[PBEsol on HSE06 geometries] zircon (ZrSiO4), H–La complex (H_{i}–La_{Zr}), charge +2, spin 1, about C1 symmetry (remark: the defect's images may have set the spin's place): total spin-up minus spin-down population of the H atoms = 0.00 electrons, total spin-up minus spin-down population of the La atoms = 0.02 electrons, total spin-up minus spin-down population of the O atoms = 2.03 electrons, total spin-up minus spin-down population of the Si atoms = -0.01 electrons, total spin-up minus spin-down population of the Zr atoms = -0.03 electrons